{"formula": "bare Cu(111) surface", "case": "reaction Ru(tmm)(CO)3 → Ru(tmm)(CO)2* + CO* (Ru(tmm)(CO)3 = tricarbonyl(trimethylenemethane)ruthenium) at a full inhibitor layer of ethanol (bound by EtOH → C2H5O* + ½ H2; 4.7 per nm²), 1.48 nm² cell", "xc": "r2SCAN+rVV10", "remark": "not checked against measurements; the inhibitors move aside, over an unknown barrier", "ΔE_r for forming the adsorbed products from the non-interacting reactants [eV]": 0.19}